First-principles data

triclinic KMn2F7 [P-1]; PBE; largest atomic moment: 3.33 μB; magnetisation: 0.59 T; lead of parallel spins over the best other order: 10 meV per magnetic atom
Na2NpO4 [Cmmm]; r2SCAN; magnetic moment: 0.0 μB/atom
orthorhombic NaBeAs [Pnma]; HSEsol; theoretical least direct gap: 2.16 eV; density: 3.74 g/cm³; energy above competing phases: 89 meV/atom [measured: NaBeAs (Ni2In type, P63/mmc): density 3.16 g/cm³ (directly measured density)]
Zr2FeP2 [P21/m]; r2SCAN+rVV10; density: 6.08 g/cm³; cohesive energy: 5.91 eV/atom; states at Fermi level: 0.463 per eV per atom
monoclinic Bi2O3 (bismuth oxide) [Cm]; HSE06; theoretical band gap: 2.8 eV [measured: Bi2O3 (cubic): band gap 2.9 eV (300 K, approximate)]
triclinic Tl3InTe3 [P-1]; r2SCAN+rVV10; density: 7.65 g/cm³; cohesive energy: 2.84 eV/atom
monoclinic Sr2HfO4 [P2_1/c]; r2SCAN; volume: 15 Å³/atom
trigonal Ta5C2PS2 [P3m1]; r2SCAN; volume: 15 Å³/atom
orthorhombic Cs3Co2Fe3O10 [P2_12_12]; r2SCAN+U; formation energy: -1.5 eV/atom
Na2Zr(PO4)2 [P-3]; diffusion Monte Carlo on cohesion (with LDA's fixed nodes); cohesive energy by diffusion Monte Carlo: 5.60 eV per atom
orthorhombic HfZrBr4 [Pmn2_1], start: r²SCAN; GW (G0W0 from r2SCAN); theoretical band gap: 1.2 eV
cubic NaCu3HfSe4 [P-43m]; HSE06; formation energy: -0.9 eV/atom
orthorhombic K2PdAs2 [Cmcm]; HSEsol; theoretical least direct gap: 1.63 eV; density: 4.02 g/cm³; energy above competing phases: -90 meV/atom
monoclinic Ni(IO3)2 (nickel iodate) [P2_1]; r2SCAN+rVV10; largest atomic moment: 1.65 μB; magnetisation: 0.00 T; lead of parallel spins over the best other order: -1 meV per magnetic atom
tetragonal TbAu2Si2 [I4/mmm]; r2SCAN (remark: 4f moments left out); magnetic moment: 0.0 μB/atom
monoclinic Li2GaAlO4 [P2/m]; PBE; formation energy: -2.3 eV/atom
triclinic Na3SrBiO5 [P-1]; r2SCAN; theoretical band gap: 1.8 eV
monoclinic K2HfSe3 [C2/m], no spin; r2SCAN; theoretical least direct gap: 2.52 eV
monoclinic NbSCl [P2_1/m]; r2SCAN+rVV10; density: 4.30 g/cm³; energy above competing phases: 73 meV/atom; cohesive energy: 5.17 eV/atom; states at Fermi level: 0.34 per eV per atom
hexagonal LiVO2 [P6_3mc]; r2SCAN+U; volume: 10 Å³/atom
Rb2NaVO4 [P-421m]; r2SCAN; magnetic moment: 0.0 μB/atom
tetragonal BaVO2N [P4mm]; r2SCAN+rVV10; theoretical least direct gap: 1.78 eV
Li4PbSb2 [R-3m]; HSE06 with spin-orbit coupling; theoretical band gap: 0.7 eV
rhombohedral Ca2Cd2P2Te [R-3m]; r2SCAN+rVV10; density: 4.74 g/cm³; energy above competing phases: 8 meV/atom; cohesive energy: 3.44 eV/atom